Calculated properties

We ran r2SCAN+rVV10 on the sodium copper bromide NaCuBr2 (R-3m) (remark: doubtful) and found that its orientationally averaged effective hole mass (harmonic average) is 1.705 m_e. When the zirconium niobium silicide ZrNb3Si4 (Pmm2) is calculated with GGA-PBE, the electronic density of states near the Fermi level (within about 0.2 eV) is 0.484 states/eV per atom. We ran LDA on YNbO4 (P-4m2) (remark: doubtful) and found that its mean NN distance is 2.084 Å. We ran GGA-PBEsol on ordered Sn0.5Ge0.125Si0.375 (R3m) (under biaxial strain of +1% in the (0001) plane) and found that its calculated band gap is 0.00 eV. When TaPI (P3m1) is calculated with PBE+D3(BJ), the mean atomic volume is 22.2 Å^3/atom. We ran GGA-PBEsol on ordered HgSe0.8Te0.2 (I-4m2) (-1% [001] uniaxial strain) and found that its total energy per atom referenced to zero strain is 0.204 meV/atom and its σ (uniaxial, tension positive) is -0.206 GPa. When Cu3TaSe2S2 (Cmm2) is calculated with GGA-PBEsol, the calculated Eg (direct) is 2.124 eV. We ran PET-OMAD-S+D3(BJ) (machine-learned potential) on the barium zirconium lead oxide Ba2ZrPbO6 (P4/mmm) (-3% [001] uniaxial strain) and found that its mean atomic volume is 14.6 Å^3/atom. When InB5N6 (P3m1) is calculated with r2SCAN+D3(BJ), the mean atomic volume is 10.6 Å^3/atom. When LiCr3O6 (P2) is calculated with r²SCAN, the calculated band gap on the k-point mesh, which may exceed the true gap (0 if below 0.1 eV) is 0.00 eV. We ran r2SCAN+rVV10 on PbSiCSn (Pmm2) (-2% [010] uniaxial strain) and found that its electronic density of states near the Fermi level (within about 0.2 eV) is 0.241 states/eV per atom and its mean magnitude of the group velocity on the Fermi surface is 9.654 10⁵ m/s. When HfNbN2 (Imma) is calculated with GGA-PBEsol, the a-axis lattice constant is 6.275 Å, the b is 8.867 Å, the unit-cell parameter c is 6.273 Å, the D_calc is 11.40 g cm⁻³, the mean NN distance is 2.208 Å and the minimum first-shell distance around Nb is 2.217 Å.